According to optB88-vdW, a (11-20)-oriented surface of yttrium gold silicide (YAuSi) (P63mc, #186) (film 8.5 angstroms in thickness) has a surface energy of 1.62 J/m².

According to SOGGA, the (10-10) surface of YCoGa (P-62m) (17.9 Å film) (remark: doubtful: it includes the strain energy of another functional's geometry) has a surface energy of 1.74 J/m².

According to PET-MAD-S 1.6 (machine-learned potential), a (100)-oriented surface of hafnium tungsten silicide (HfWSi) (Pnma, #62) (film 6.9 angstroms in thickness) has a surface energy of 3.41 J/m².

At the HSE06 level, the (100) surface of PtB (I4/mmm) (3.8 Å film) (remark: doubtful: it includes the strain energy of another functional's geometry) shows a surface energy of 1.99 J/m².

At the r2SCAN level, the (010) surface of Hf2ZrTiN2 (Amm2) (15.0 Å film) shows a surface energy of 2.43 J/m².

At the r2SCAN level, the (110) surface of AgCu3 (P4/mmm) (7.6 Å film) shows a surface energy of 1.39 J/m².

At the LDA level, a (110)-oriented surface of Ga3As2Sb (Cmc21, #36) (film 12.1 angstroms in thickness) (remark: doubtful: it includes the strain energy of another functional's geometry) shows a surface energy of 0.62 J/m².

At the rev-vdW-DF2 level, a (101)-oriented surface of SrCu4Sn2 intermetallic (I4/mcm, #140) (film 5.6 angstroms in thickness) (remark: doubtful: it includes the strain energy of another functional's geometry) shows a surface energy of 0.88 J/m².

At the PBEsol level, a (010)-oriented surface of In3GaP3Sb (Amm2, #38) (film 12.5 angstroms in thickness) shows a surface energy of 0.72 J/m².

At the PBEsol level, a (110)-oriented surface of PtIn5 intermetallic (I4/mcm, #140) (film 3.5 angstroms in thickness) shows a surface energy of 0.70 J/m².

At the PBEsol level, a (110)-oriented surface of beryllium hydride (BeH2) (I-42d, #122) (film 8.3 angstroms in thickness) shows a surface energy of 1.00 J/m².

At the HSEsol level, a (110)-oriented surface of gallium aluminum arsenide (GaAl2As3) (Cmc21, #36) (film 12.0 angstroms in thickness) (remark: doubtful: it includes the strain energy of another functional's geometry) shows a surface energy of 0.73 J/m².